Formula & Symmetry & System & Functional & Result \\
\hline
PtCuIn4 & I422 & - & PET-OMat-S (machine-learned potential) & VRH shear modulus G 14.49 GPa; VRH-averaged elastic modulus E 41.14 GPa; elastic stiffness constant C$_{11}$ 120.2 GPa; elastic stiffness constant C$_{12}$ 74.04 GPa; elastic stiffness constant C$_{13}$ 69.02 GPa; elastic stiffness constant C$_{33}$ 108.3 GPa \\
CuPSe & Pmn2$_1$ & - & HSEsol & calculated band-gap energy 0.0 eV \\
MgZn$_3$O$_4$ & Cmmm & uniaxial strain ∥ [100]: -0.8% & DFT-PBEsol & E$_{strained}$ − E$_{unstrained}$ 0.436 meV atom⁻¹; uniaxial normal stress (compression negative) -1.692 GPa \\
MgIr2In & P4/mmm & - & HISS+SOC & calculated band-gap energy 0.0 eV \\
LuBiO$_3$ & R$\bar{3}$ & at p = 2 GPa & DFT-r2SCAN & lowest Γ-point phonon frequency excluding acoustic modes (imaginary reported as negative) 103.2 cm⁻¹; average ε$_∞$ 5.138; direction-averaged n(0) 2.267; optical birefringence (extraordinary minus ordinary) -0.053 \\
Mg$_2$Cd$_3$S$_5$ & Imm2 & under biaxial strain of +2% in the (100) plane, other dimensions fixed & SevenNet-l3i5+D3(BJ) (machine-learned potential) & E$_{strained}$ − E$_{unstrained}$ 7.346 meV atom⁻¹; avg. in-plane stress (+ = tension) 2.361 GPa \\
Ag$_2$Ni$_3$In & R$\bar{3}$m & in the Mg$_2$Ni$_3$In lattice & DFT-r2SCAN & mean density of states in a window of roughly ±0.2 eV centred on E$_F$ 0.737 states/eV per atom; Drude plasma energy ħω_p averaged over directions 3.853 eV; Drude ħω_p (ab-plane component) 3.707 eV; ħω_p,c 4.128 eV; directionally averaged resistivity–mean free path product 11.87 10⁻¹⁶ Ω m²; basal-plane ρλ 11.95 10⁻¹⁶ Ω m² \\
Ti$_2$WCu & P4/mmm & - & vdW-DF-C09 & formation enthalpy -0.1 eV per atom \\